Simulation summary

crystal  functional  remark  result
Ir_Mo in MoSi<sub>2</sub>(112) (tetragonal, Si-terminated, site depth 3.1 Å)  rev-vdW-DF2  this method missed its lab check on pure metals  reaction energy ΔE for host + Ir(s) → Ir-substituted host + Mo(s) 0.23 eV; segregation energy ΔE<sub>seg</sub> referenced to a like site 5.0 Å beneath the surface (negative values favour this site) -0.22 eV
Ir in place of one Al atom in the top plane of the Al/Sc-terminated Al3Sc(111) surface  BEEF-vdW on rescaled rev-vdW-DF2 geometries  the same calculation in rev-vdW-DF2 missed its lab check on pure metals  reaction energy ΔE for host + Ir(s) → Ir-substituted host + Al(s) -0.55 eV; segregation energy ΔE<sub>seg</sub> referenced to a like site 4.9 Å beneath the surface (negative values favour this site) 0.39 eV